First-principles data

crystal  symmetry  system  functional  result
monoclinic KRbS5  Cm  in the unit cell of RbKSe5  PBEsol  avg. NN distance rNN 2.412 angstrom; mean radius of the first coordination shell around the sulfur site 2.483 angstrom
triclinic GaInLi2S3Se  P1  -  r²SCAN  directionally averaged hole effective mass (harmonic mean) 0.646 mₑ; ω_max(Γ) of the simulation cell 379.3 cm^-1; ΔH_mix relative to Li2In2S3Se (C2) and Li2Ga2S3Se (C2) 1.461 meV/atom
tetragonal AlNi2Pd  P4/mmm  at 7.5 gigapascals  LDA  electronic DOS in a window of about ±0.2 eV centered on the Fermi energy 1.099 states/eV per atom; Fermi-surface average of vF 2.386 10⁵ m/s; highest spin moment of any atom 0.000 Bohr magnetons
cubic AuMgSb  F-43m  -  r²SCAN-L  volume 22.9 A^3/atom